Crystal & System & Method & Remark & ¹⁷O C_Q [MHz] \\
\hline
low-density a-InGaZnO$_4$ (ρ = 5.53 g/cm³) & O atom (bonded to 4 In; 3.79 Å from the defect) at interstitial H (charge +1; as a hydroxyl; nearest metals In at 2.6 Å, Zn at 2.7 Å, In at 2.8 Å, Ga at 3.0 Å and In at 3.1 Å) & LAK on r²SCAN geometries & such values missed their lab check; a learned potential made the glass & 1.49 \\